Calculated properties

crystal & space group & system & theory & remark & result \\
\hline
HfSiO4 & I41/amd & vacancy of Si, charge +2, spin 2, about Cs symmetry & PBEsol on HSE06 geometries & a lower, rearranged state exists; the state is in doubt & net spin on all the Hf atoms -0.05 electrons; net spin on all the O atoms 4.05 electrons; net spin on all the Si atoms -0.01 electrons \\
ordered Hf$_{0.5}$Zr$_{0.5}$O$_2$ & Pc & W–Mg complex ($\mathrm{W_{Hf}}$–$\mathrm{Mg_{Hf}}$), polar orthorhombic phase, Hf and Zr on alternating (001) planes, -2 charge state, spin S = 1, ≈C1 symmetry & DD-PBE0 on HSE06 geometries & - & net spin on all the Hf atoms 0.02 electrons; net spin on all the Mg atoms 0.00 electrons; net spin on all the O atoms 0.41 electrons; net spin on all the W atoms 1.50 electrons; net spin on all the Zr atoms 0.06 electrons \\
o-hafnium(IV) oxide & Pca2$_1$ & vacancy–Si complex ($\mathrm{V_{O}}$–$\mathrm{Si_{Hf}}$), defect charge -1, S = 1/2, O position (3 × Hf, d$_{avg}$ = 2.10 Å), ~C1 point symmetry & DFT-HSE06 & the electron may be partly the host's own & net spin on all the Hf atoms 0.19 electrons; net spin on all the O atoms 0.31 electrons; net spin on all the Si atoms 0.49 electrons \\
beta-trisilicon tetranitride & - & O–Hf complex ($\mathrm{O_{i}}$–$\mathrm{Hf_{Si}}$), -1 charge state, S = 1/2, symmetry close to C1 & PBEsol on HSE06 geometries & this charge is never the stable one & net spin on all the Hf atoms -0.01 electrons; net spin on all the N atoms 0.54 electrons; net spin on all the O atoms 0.45 electrons; net spin on all the Si atoms 0.01 electrons \\